Calculated properties

orthorhombic CsLuF4 in Pmma / r2SCAN / volume: 18.3 Å³/atom
In2GaAlP4 in I-4, Si on P's site / the study of a defect (r2SCAN+rVV10, along one configuration coordinate) / defect's Huang-Rhys factor: 3.9 / room-temperature width of the acceptor's emission band: 0.21 eV
tetragonal NaGaSe2 in I-42d / r2SCAN+rVV10 / density: 4.04 g/cm³ / energy above competing phases: 9 meV/atom / cohesive energy: 3.39 eV/atom
Li2SnO3 in Immm / r2SCAN / volume: 9.6 Å³/atom
Sr3(AsO4)2 in R-3m, (0001) surface / band alignment in G0W0 (on r2SCAN's bands) (remark: about 2.1 eV more on a face of like energy) / ionisation energy by G0W0 at the most stable face: 6.59 eV / electron affinity by G0W0 at the most stable face: -0.81 eV
monoclinic Y2Be2SiO7 in P2_1, site: Y1 / r2SCAN+U, at the excited state's structure / depth of Ce³⁺'s 5d level below the conduction band: 1.32 eV
VAs2 in I4/mcm, (110) surface / r2SCAN / surface energy: 0.84 J/m2
tetragonal CsAl7Sb4As2Te2 in I-4m2 / HSE06 / calculated least direct gap: 1.57 eV / calculated band gap with spin-orbit coupling: 1.37 eV
orthorhombic lithium bismuthate in Pccn / r2SCAN+rVV10 / calculated band gap: 0.78 eV; vs measured: optical gap 1.7 eV (diffuse reflectance)
Ca2WTeO8 in I-4, neutral O vacancy / r2SCAN / change of the net moment by a vacancy: 0.00 μB
Ta3V4Sn3C5 in R3m / r2SCAN / largest atomic moment: 0.66 μB / magnetisation: 0.00 T / size of the spin polarisation at Fermi level: 0.00 % / lead of parallel spins over the best other order: -14 meV per magnetic atom
orthorhombic Tl2GeO3 in Cmc2_1 / HISS / calculated band gap by HISS: 3.71 eV / calculated excess of the least direct gap over the band gap by HISS: 0.29 eV
trigonal Mg2In2SeS4 in P-3m1 / r2SCAN+rVV10 / density: 3.91 g/cm³ / energy above competing phases: 55 meV/atom / cohesive energy: 3.78 eV/atom
tetragonal Sr4AcAsSe4(001) surface in I4/m / r2SCAN+rVV10 / surface energy: 0.56 J/m2
rhombohedral B9C3N8 in R-3m / r2SCAN / formation energy: -1.06 eV/atom
hexagonal Pr2Si2C9 in P6/mmm / r2SCAN+rVV10 / formation energy: -0.23 eV/atom